r2SCAN run on Li4VO4F [P21] finished: mean atomic volume = 10 Å³ per atom